Calculated properties

tetragonal ordered In0.5Al0.5P [I-42d, no. 122], point defect Mg_Al; r2SCAN with HSE06 band edges; (-/0) defect level above the top of the valence band: 0.15 eV; (-/0) defect level below the bottom of the conduction band: 2.20 eV
B-tantalum pentoxide, point defect Ir_Ta; r2SCAN with HSE06 band edges; unpaired-spin count for q = -2: 0.00